Calculated properties

Crystal, Space group, Functional, Resistivity times mean free path along worst axis [×10⁻¹⁶ Ω m²]
Zr6IrPd5, Immm, r2SCAN, 17.3
Sr3Zn3Ga, C2/m, r2SCAN, 59.5
Mg3Au13, P4mm, r2SCAN, 17.7
Sc8RhGa2, C2/m, r2SCAN, 98.3